Calculated properties

Calculations on a neutral vacancy on the germanium sublattice (VGe) (site 2 of 2) in Zr2Ge (space group P31m) (simulation box of 27 atoms) with DFT (PBEsol) yield a near-Fermi-level density of states (DOS, window half-width ≈ 0.4 eV) of 0.823 states/eV per atom.
With PET-OMAD-S (machine-learned potential), we obtain for HfZr2ZnP (space group Cmc2_1) an isotropic aggregate V_S of 2.302 km/s and a Debye characteristic temperature from elastic data of 286.9 K.
Calculations on the (100) surface of UMn4P2 (space group P4_2/mnm) (3.5 Å slab) with PBEsol+SOC (remark: doubtful) yield a near-Fermi-level density of states (DOS, window half-width ≈ 0.2 eV) of 1.506 states/eV per atom, a highest spin magnetic moment among all atomic sites of 2.939 Bohr magnetons and a maximum absolute local orbital moment of 1.413 Bohr magnetons.
Calculations on a neutral gold-on-niobium antisite defect (AuNb) in NbAu2 (space group I4/mmm) (simulation box of 27 atoms) with DFT (r2SCAN) yield a mean outward displacement of first-shell atoms from the defect site of 0.018 Å and a maximum atomic displacement in the host lattice of 0.030 Å.
With DFT (r2SCAN), we obtain for HfSeTe (space group Cm) (remark: doubtful: it includes the strain energy of another functional's geometry) a formation energy of -1.26 eV per atom.
Calculations on Ti6RuAlC4 (space group P-6m2) with r2SCAN+rVV10 yield a near-Fermi-level density of states (DOS, window half-width ≈ 0.4 eV) of 0.368 states/eV per atom.
With AM05, we obtain for neutral interstitial rhodium (Rh_i) in ZrRhAs (space group F-43m) (simulation box of 24 atoms) a net magnetic moment of the simulation cell (spin only) of 1 Bohr magnetons and a highest spin magnetic moment among all atomic sites of 0.451 Bohr magnetons.
Calculations on neutral interstitial sulfur (S_i) in Hf2ZrS4Se2 (space group P3m1) (simulation box of 36 atoms) with r2SCAN+D3(BJ) yield a theoretical largest gap near E_F of 0.876 eV and a theoretical energy gap between occupied and unoccupied states of 0.876 eV.
Calculations on F substituting for O (4-fold site) in KAgCO3 (space group Ibca) (1 in 12) with DFT (r2SCAN) yield a net magnetic moment of the simulation cell (spin only) of 1 Bohr magnetons and a highest spin magnetic moment among all atomic sites of 0.079 Bohr magnetons.
With vdW-DF, we obtain for an oxygen-on-fluorine substitution (OF) (site 4 of 6) in MgBi2F12 (space group P-1) (1 out of 24) (remark: doubtful: it includes the strain energy of another functional's geometry) a substitution energy E_sub of 3.20 eV.
With r2SCAN+SOC, we obtain for the (101) surface of HfTa5Mo4 (space group P4/mmm) (9.5 Å slab) a near-Fermi-level density of states (DOS, window half-width ≈ 0.2 eV) of 0.990 states/eV per atom.
Calculations on In2Al2PAs3 (space group Pmm2) with DFT (r2SCAN) yield a lattice constant a of 4.128 Å, a b-axis length of 8.231 Å and a c lattice constant of 5.844 Å.